Simulation summary

We ran r²SCAN+rVV10 on (Ge, Ti) co-doped monoclinic Hf0.5Zr0.5O2 (P21/c) with 6.25% Ge and 6.25% Ti on the cation sites (σ = 0, single SQS configuration, Hf14Zr14Ge2Ti2O64) and found that its mean Born charge of germanium is 4.42 e, its mean Born charge of hafnium is 5.18 e, its mean Born charge of zirconium is 5.28 e, its mean Born charge of titanium is 5.30 e and its mean Born charge of oxygen is -2.59 e.